Computed values

Compound & Symmetry & Case & Theory & Remark & Effective mass of electrons [m₀] & measured \\
\hline
alpha-Si$_3$N$_4$ & - & +1.5% equibiaxial strain in (0001), other strain components zero & GFN1-xTB (tight binding) & - & 0.82 & Si3N4 (amorphous): electron mass = 0.5 m_e (film, approximate value) \\
trigonal Li$_2$ZrF$_6$ & - & - & PBEsol & doubtful & 4.40 & - \\
LaNbO$_4$ & P$\bar{4}$m2, no. 115 & constrained to the YNbO$_4$ lattice & LDA & - & 0.76 & - \\
SnZrSe$_4$ & I$\bar{4}$, no. 82 & +1% biaxial strain parallel to (001) & GLLB-SC & - & 0.62 & - \\
CdInAlO4 & R3m & - & WC & - & 0.20 & - \\
Ga$_8$SnGeO$_{16}$ & P$\bar{1}$, no. 2 & -3% equibiaxial strain in (010), other strain components zero & r²SCAN & - & 0.30 & - \\
BiCuSeO & P4/nmm, no. 129 & -1% biaxial strain parallel to (110) & r²SCAN & - & 0.20 & - \\
Ge5Si9 & R3m & - & AM05 & - & 0.28 & - \\
GeO$_2$ & C222$_1$, no. 20 & +1% biaxial strain parallel to (001) & PBE & - & 0.69 & - \\
Sc$_2$InAlO$_6$ & R3, no. 146 & - & WC & - & 0.49 & - \\
In$_3$GaSe$_4$ & P3m1, no. 156 & - & PBE+D3(BJ) & - & 0.07 & - \\
Ga$_2$Ge$_4$O$_{11}$ & P$\bar{1}$, no. 2 & constrained to the In$_2$Ge$_4$O$_{11}$ lattice & LDA & - & 0.33 & - \\
BiSBr & - & sheet & PBEsol & - & 0.14 & - \\
AlN & - & -1% [0001] uniaxial strain & PBEsol & - & 0.30 & - \\
anatase TiO$_2$ & - & +1.6% biaxial strain parallel to (100) & mBJ & - & 0.88 & unstrained TiO2 (anatase, I41/amd): electron mass = 1 m_e (single crystal) \\
La2GeSiO7 & Cm & - & r2SCAN+D3(BJ)-ATM & - & 0.55 & - \\